{"compound": "rhombohedral MnSnSe3", "space_group": "R3, No. 146", "system": "moments aligned ferromagnetically", "method": "RPBE", "remark": "doubtful: it includes the strain energy of another functional's geometry", "energy of formation [eV/atom]": -0.33}
{"compound": "Cs2SiF6", "space_group": "Fm-3m", "method": "MS2", "energy of formation [eV/atom]": -3.07, "observed": "formation enthalpy = -3.226 eV/atom (298 K)"}
{"compound": "In2Al4N3Sb3", "space_group": "P3m1", "method": "r2SCAN+SOC", "remark": "doubtful: it includes the strain energy of another functional's geometry", "energy of formation [eV/atom]": -0.30}
{"compound": "tetragonal SrSc2HfO6", "space_group": "P4/mmm, No. 123", "method": "SevenNet-0 (machine-learned potential)", "energy of formation [eV/atom]": -2.88}
{"compound": "trigonal Ga6P5As", "space_group": "P3m1, No. 156", "method": "PBEsol", "energy of formation [eV/atom]": -0.39}
{"compound": "rhombohedral ZnAu2PbSn2", "space_group": "R3m, No. 160", "method": "PBEsol", "energy of formation [eV/atom]": -0.12}
{"compound": "Ni3AuAg2", "space_group": "P-3m1", "method": "PBE", "energy of formation [eV/atom]": 0.21}
{"compound": "monoclinic Ta2Nb2TiC5", "space_group": "Cm, No. 8", "method": "PET-OMAD-S (machine-learned potential)", "energy of formation [eV/atom]": -0.75}
{"compound": "orthorhombic KScZr2O6", "space_group": "Amm2, No. 38", "method": "r²SCAN", "remark": "doubtful: it includes the strain energy of another functional's geometry", "energy of formation [eV/atom]": -3.35}
{"compound": "NbV2MoS6", "space_group": "R3", "method": "optB86b-vdW", "remark": "doubtful: it includes the strain energy of another functional's geometry", "energy of formation [eV/atom]": -1.02}
{"compound": "tetragonal MgZnGa", "space_group": "I-4m2, No. 119", "method": "PET-MAD-S 1.6 (machine-learned potential)", "energy of formation [eV/atom]": 0.17}
{"compound": "rhombohedral Al5P3As2", "space_group": "R3m, No. 160", "method": "PBE", "energy of formation [eV/atom]": -0.56}
{"compound": "monoclinic SnCS4", "space_group": "C2/m, No. 12", "method": "MACE-MPA-0 (machine-learned potential)", "energy of formation [eV/atom]": 0.14}
{"compound": "tetragonal K4HI3", "space_group": "P4/mmm, No. 123", "method": "SevenNet-0 (machine-learned potential)", "energy of formation [eV/atom]": -1.20}
{"compound": "rhombohedral Ni2Bi2S3Se3", "space_group": "R3, No. 146", "method": "optB88-vdW", "energy of formation [eV/atom]": -0.28}
{"compound": "triclinic GeSSe", "space_group": "P1, No. 1", "method": "LDA", "energy of formation [eV/atom]": -0.30}